Ru(0001) with no preadsorbed species, band of the N-N stretch of NH2 bonded to N and Ru (mixed with the skeletal bend at Ru bonded to N and 9 Ru; one mode per cell) at the reacting site after the step N2H4 → NHNH2* + H* (N2H4 dissociates at a bond to H), 1.0 nm² surface cell by r²SCAN+rVV10 (remark: the product may have lower forms) => mean length of the bonds involved in the stretch 1.446 Å, longitudinal interatomic force constant (Cartesian IFC) of the bond 16.9 eV/Å², proportion of the band due to the named motion 70 %
a Si dangling bond (backed by two O and one Ge) with added Cl near the interface of SiO2 on Ge(001), 1.1 Å into the amorphous SiO2 from interface 2 by HSE06 (remark: one site in one model; shallow levels aren't counted; a lower structure may be missing) => charge state of lowest formation energy over the whole Ge band gap 0.00 e
reaction of PtCl₂(CO)₂ with HI to form PtClI(CO)₂ and HCl in the gas phase by transition-state theory with Eckart tunneling on PW6B95-D3(BJ)//ωB97X-D3(BJ) (remark: the same calculation in ωB97M-V missed its lab check on rates) => base-10 logarithm of the limiting high-pressure rate constant k∞ in cm³ molecule⁻¹ s⁻¹ at 100 °C -20.4, base-10 logarithm of the limiting high-pressure rate constant k∞ in cm³ molecule⁻¹ s⁻¹ at 200 °C -18.9, base-10 logarithm of the limiting high-pressure rate constant k∞ in cm³ molecule⁻¹ s⁻¹ at 300 °C -17.9, base-10 logarithm of the limiting high-pressure rate constant k∞ in cm³ molecule⁻¹ s⁻¹ at 400 °C -17.1
gaseous Mo(O)MeCl, name: chloro(methyl)oxomolybdenum by ωB97M-V//ωB97X-D3(BJ) (remark: the singlet is spin-contaminated, so the true gap is probably about twice this) => ΔE_elec(singlet − triplet) 0.31 eV
InGaZnO₄ quenched into the amorphous state at 270 K ps⁻¹, 11 O atoms (those within 4 Å of the defect) at an O vacancy (charge +2; the missing O was bonded to 3 In and 1 Ga; nearest metals In at 2.0 Å, In at 2.2 Å, Ga at 2.8 Å, In at 2.8 Å and In at 3.5 Å) by r2SCAN (remark: not checked against measurements; a learned potential made the glass; the structure isn't a minimum in HSE06; includes a lasting rearrangement of the glass; without the cell's charged background, about 0.2 eV higher per unit of positive charge) => mean initial-state ΔEB(O 1s) relative to the same atoms with no defect -0.02 eV
bare Ir(111), surface Ir atom (bonded to 9 Ir, and to Cl of the adsorbate; level with the adsorbate-free surface's top heavy atom; one of 4 alike) beside the adsorbed product of the step BCl3 → BCl2* + Cl*, coverage 0.98 per nm² by r²SCAN+rVV10 (remark: the product may have lower forms) => minimum Ir–Ir bond length 2.64 Å, longest Ir–Ir bond length 2.80 Å, length of the Ir-Cl bond to the adsorbed species 2.48 Å
W (110), bare, reaction Hf(NEtMe)4 → Hf(NEtMe)3* + NEtMe* (Hf(NEtMe)4 = tetrakis(ethylmethylamido)hafnium) at a full inhibitor layer of bis(dimethylamino)dimethylsilane (bound by SiMe2(NMe2)2 → SiC4H12N* + C2H6N*; 1.3 per nm²), surface cell area 1.48 nm² by rev-vdW-DF2//r²SCAN+rVV10 (remark: not checked against measurements; the inhibitors move aside, over an unknown barrier) => reaction energy before product desorption, relative to the separated reactants 1.58 eV
methyl-terminated OSG (SiCOH) with Me/Si ≈ 0.33 (Si₃₀C₁₀O₅₅H₃₀ cell), reaction Si-O + H2O → Si-OH + H-O of one molecule with one Si-O bond, attack on Si bonded to 4 O, cleaving one typical 1.62 Å bond to O that bridges 2 Si at 132° by r²SCAN+rVV10 (remark: this method missed its lab check on reaction energies; the glass is a bond-switching model) => reaction free energy (25 °C, 1 bar of each gas) 0.65 eV, reaction free energy (400 °C, 1 bar of each gas) 1.26 eV, reaction free energy (900 °C, 1 bar of each gas) 2.02 eV
a-InGaZnO (In:Ga:Zn = 5:1:3), O atom (neighbours Ga at 1.87 Å (which has 3 O), In at 2.14 Å (6 O), In at 2.32 Å (5 O); 3.74 Å from the defect) at an O vacancy holding one H (charge -1; as H on metal; the missing O was bonded to 1 Ga and 2 Zn; nearest metals Zn at 2.0 Å, Zn at 2.0 Å, Ga at 2.1 Å, In at 2.6 Å and Ga at 3.3 Å) by r²SCAN ΔSCF (remark: not checked against measurements; a learned potential made the glass; metals trap two of the electrons, and in HSE06 such forms are almost never as stable as charge +1; without the cell's charged background, about 0.2 eV higher per unit of positive charge) => ΔBE(O 1s) relative to the O mean in the defect-free film -0.44 eV
amorphous Al₂O₃ surface with OH at an areal density of 7.2 nm⁻², surface O atom (bonded to H and Al, and to W of the adsorbate; 0.1 Å below the adsorbate-free surface's top heavy atom) beside intact adsorbed WF6, adsorbate coverage of 0.90 per nm² by r²SCAN on r²SCAN+rVV10 geometries (remark: one small patch, and a learned potential made the glass; the surface is metastable, as it has a lower form; a bond of the surface opens) => ground-state q_Bader(O) -1.34 e, O Bader charge (core-hole state, incl. hole charge) -0.82 e
gas-phase reaction ScCp2F → ScCp2 + F by a collision-limit estimate on PBE0-D3(BJ) (remark: not checked against measurements) => log₁₀ of the upper-bound high-pressure-limit rate coefficient in s⁻¹ at 200 °C -49.3, log₁₀ of the upper-bound high-pressure-limit rate coefficient in s⁻¹ at 300 °C -37.7, log₁₀ of the upper-bound high-pressure-limit rate coefficient in s⁻¹ at 400 °C -29.6
amorphous In-Ga oxide (In:Ga = 2:1), H atom (of a hydroxyl; nearest O at 1.007 and 1.62 Å; its O has In at 2.17 Å (which has 6 O), In at 2.21 Å (6 O), In at 2.34 Å (6 O)) at interstitial H (charge -1; as a hydroxyl; nearest metals In at 2.4 Å, In at 2.6 Å, In at 2.7 Å, In at 2.8 Å and Ga at 3.1 Å) by r2SCAN (remark: such values missed their lab check, which had only other elements; a learned potential made the glass; metals trap two of the electrons, and in HSE06 such forms are almost never as stable as charge +1) => ²H C_Q 0.180 MHz, quadrupolar asymmetry parameter ηQ 0.07
fcc Ir(100) capped with a thin melt-quenched SiC layer, surface cell of 118 Å², layer of 44 atoms/nm², ensemble average over 2 samples by PBEsol + SOC + Boltzmann transport (remark: the same calculation in r2SCAN missed its lab check; a learned potential made the layer) => 1 - p (0 for a specular surface) 0.730, (ρ − ρ_bulk)·d per surface of a thick film 5.61 μΩ cm nm
Si-rich a-SiN:H with 13 at.% H (Si₅₂N₅₆H₁₆ model), reaction Si-N + HF → Si-F + H-N of one molecule with one Si-N bond, single typical site: bond length 1.75 Å, Si under attack with 4 N neighbors, departing N with 3 Si neighbors and angles to the bond of 118° and 127° by PBE0-D3(BJ) on r²SCAN+rVV10 geometries (remark: barely checked against measurements; the glass is a bond-switching model; probably about 0.2 eV too low, to judge by coupled cluster on molecules; the attacked bond doesn't fully break; a higher saddle may lie on the way) => transition-state energy relative to the gas-phase molecule and pristine glass 1.09 eV, barrier height from the molecule's lowest-energy configuration adjacent to the bond 1.65 eV
second transition state in the aqueous cleavage of the Ti-N bond of TiF3-NH2 (a cluster model of the oxidised surface of a nitride of Ti) by HF with H3O⁺, 3 further explicit waters, etchant at 1 mol/L, its parts already together, a path on which the metal first binds the new group; at this point: Ti-N breaks and H transfer by ωB97M-V/SMD//B3LYP-D4 => Ti-N Wiberg bond order (bond to the leaving group) 0.12, intrinsic atomic orbital partial charge on the central titanium atom 1.68 e, net atomic charge of the leaving N from IAO population analysis -0.84 e
Al interstitial in carbon-doped oxide (SiCOH) with CH3:Si = 2:3, q = +1, EF = Eg/2 above the VBM, average of the lowest-energy sites of all cells by PBEsol on r²SCAN geometries (remark: not checked against measurements; the glass is a bond-switching model) => solution energy relative to bulk Al 0.89 eV, solution energy with a gas-phase Al atom as reference -2.92 eV